[r2SCAN+D3(BJ)] NbRe2S3Se3 (P3m1): crystal density = 7.514 g/cc, mean distance to the closest neighbouring atom = 2.454 angstrom, lattice parameter a = 3.357 angstrom, length of lattice vector c = 18.08 angstrom, average distance from the Re site to its 6 nearest neighbors = 2.450 angstrom
[DFT-HSE06] Co3Sn2AgIn2 (R3m) (remark: doubtful: the cell isn't fully relaxed): total magnetic moment per atom = 0.72 μB/atom
[DFT-r2SCAN] In2HfSiO7 (Cm): atomic volume = 13.5 A^3/atom
[r2SCAN0] SnGe2C3Si2 (P1), (001) biaxial strain, ε = +1.2%: calculated bandgap = 1.32 eV